DFT results

a-HfO2 (6.7 OH/nm²), reaction O-H* + Hf(MeCp)2Me(OMe) → O-Hf(MeCp)2Me* + MeOH (Hf(MeCp)2Me(OMe) = methoxo(methyl)bis(methylcyclopentadienyl)hafnium) at a full inhibitor layer of ethanol (bound by EtOH + OH* → C2H5O* + H2O; 5.9 per nm²), less one molecule per cell,, 1.19 nm² surface unit cell, gas-phase pressure of 10 Pa by transition-state theory on HSE06-D3(BJ)//r2SCAN+rVV10 (remark: not checked against measurements; a spectator ligand has slipped on or left its metal; one patch of a glass that a learned potential made; with estimated vibrations) → log10 k_fwd (k_fwd in s⁻¹, adsorbed reactant) at 250 °C -16.3
bare W(110), reaction [C5H14NSi]* + Si2Cl6 → Cl* + [C5H14NSi]Si(SiCl3)Cl2* at a full inhibitor layer of (dimethylamino)trimethylsilane (bound by SiMe3(NMe2) → SiC5H14N* + ½ H2; 2.0 per nm²), 1.48 nm² cell, gas at 10 Pa by transition-state theory on rev-vdW-DF2//r2SCAN+rVV10 (remark: not checked against measurements; an unconfirmed saddle; the product can fall back, so it assumes a further step that takes 1 s; with estimated vibrations) → log₁₀ of the net reaction rate per surface site (s⁻¹) at 250 °C, side reactions ignored -14.2, log₁₀ of the net reaction rate per surface site (s⁻¹) at 400 °C, side reactions ignored -14.2, log₁₀ of the net reaction rate per surface site (s⁻¹) at 550 °C, side reactions ignored -14.2
amorphous SiO2 with 4.1 OH per nm², MoO2Cl2 adsorbed on a full inhibitor layer of benzoic acid (bound by PhCOOH + OH* → C7H5O2* + H2O; 3.4 per nm²), less one molecule per cell,, 1.45 nm² cell, gas at 10 Pa by transition-state theory on ωB97M-V//r2SCAN+rVV10 (remark: not checked against measurements; one patch of a glass that a learned potential made; the slab has a lower form; with estimated vibrations) → log₁₀ of the equilibrium fractional surface coverage of the undissociated molecule at 400 °C, reactions excluded -7.1
bare TiN(100), reaction Mo(CO)6 → Mo(CO)5* + CO* at a full inhibitor layer of thiophene (bound by thiophene → C4H3S* + ½ H2; 3.9 per nm²), less one molecule per cell,, 1.78 nm² cell by r2SCAN+rVV10 (remark: not checked against measurements; the inhibitors move aside, over an unknown barrier) → transition-state level, with the zero of energy at the separated reactants -0.11 eV, barrier height measured from the adsorbed state 1.00 eV, transition-state energy difference between the inhibited and uninhibited surfaces (inhibited − uninhibited, each at its best site) 0.98 eV
bare Ru(0001), reaction Cu(hfac)2 → C10HCuF12O4* + H* (by C-H scission; Cu(hfac)2 = bis(hexafluoroacetylacetonato)copper) at a full inhibitor layer of (dimethylamino)trimethylsilane (bound by SiMe3(NMe2) → SiC5H14N* + ½ H2; 1.9 per nm²), 1.57 nm² cell, gas at 10 Pa by transition-state theory on r2SCAN+rVV10 (remark: not checked against measurements; an unconfirmed saddle; assumes that the H is carried off; the adsorbed precursor is ionized, so this holds only at about one per cell; the inhibitors move aside, over an unknown barrier; with estimated vibrations) → log₁₀ of the net reaction rate per surface site (s⁻¹) at 150 °C, side reactions ignored 3.0, log₁₀ of the net reaction rate per surface site (s⁻¹) at 250 °C, side reactions ignored 1.6, log₁₀ of the net reaction rate per surface site (s⁻¹) at 350 °C, side reactions ignored 0.7
clean Cu(110), MoCl5 adsorbed on a full inhibitor layer of (dimethylamino)trimethylsilane (bound by SiMe3(NMe2) → SiC5H14N* + ½ H2; 1.9 per nm²), A = 1.08 nm² per cell by transition-state theory on r2SCAN+rVV10 (remark: not checked against measurements; the inhibitors move aside, over an unknown barrier; with estimated vibrations) → Arrhenius activation energy Ea,des for desorption of the intact molecule, T = 400 °C 3.81 eV, log10 of the prefactor of molecular desorption in s⁻¹ at 400 °C 18.3, lg(k_des/s⁻¹), molecular desorption, T = 250 °C -18.5, lg(k_des/s⁻¹), molecular desorption, T = 400 °C -10.2, lg(k_des/s⁻¹), molecular desorption, T = 550 °C -5.1